crystal  theory  remark  result
the gas-phase ligand exchange WH2Br3 + SiH4 → WH3Br2 + SiH3Br  ωB97X-D3(BJ)  -  Δ‡S at 298 K and 1 bar (doublet PES, referenced to separated reactants) -158.5 J/(mol K); ΔZPE‡ (doublet, relative to separated reactants) 10.2 kJ/mol
Al diffusion along the Σ11 (113)[1-10] symmetric tilt grain boundary in fcc Rh  PBEsol  the same calculation in r2SCAN missed its lab check  Q = E_f + Em along [1-10] (E_f = 0 if no defect must form) 2.59 eV; Q = E_f + Em along [33-2] (E_f = 0 if no defect must form) 3.45 eV; activation energy in the easiest direction minus the bulk value -1.22 eV; activation energy in the easiest direction minus the bulk value, plus the segregation energy -1.35 eV